In2SbAs [P-4m2]
functional: DFT-HSE06
remark: doubtful: it includes the strain energy of another functional's geometry
mixing enthalpy with respect to F-43m InAs and F-43m InSb: 21.91 meV/atom